Computed values

We ran PET-OMat-S (machine-learned potential) on the (111) surface of Hf6Al2N in Fm-3m (10.0 Å film) and found that its surface energy is 1.62 J m-2.
When a tetragonal Rh₄Ni₃Ge(100) slab in I4/mmm (t_film = 3.8 Å) is calculated with vdW-DF-C09 (remark: doubtful: it includes the strain energy of another functional's geometry), the surface energy is 2.60 J m-2.
When the (001) surface of TaRh2 in Pnma (4.1 Å film) is calculated with r2SCAN+SOC (remark: doubtful: it includes the strain energy of another functional's geometry), the surface energy is 2.44 J m-2.
When the (001) surface of RbAgS3 in C2/c (10.5 Å film) is calculated with DFT-r2SCAN, the surface energy is 0.14 J m-2.
When a hexagonal hafnium diboride(101̄1) slab (t_film = 10.6 Å) is calculated with DFT-HSE06 (remark: doubtful: it includes the strain energy of another functional's geometry), the surface energy is 3.19 J m-2.
When a monoclinic Mg₂Ga₂Al₃(110) slab in C2/m (t_film = 11.2 Å) is calculated with DFT-PBEsol, the surface energy is 0.99 J m-2.
We ran PET-MAD-S 1.6 (machine-learned potential) on a rhombohedral Ba₂ZnAl(112̄0) slab in R3m (t_film = 4.5 Å) and found that its surface energy is 0.50 J m-2.
When an orthorhombic Pb₅SSe₂Te₂(100) slab in Imm2 (t_film = 8.8 Å) is calculated with DFT-PBEsol, the surface energy is 0.33 J m-2.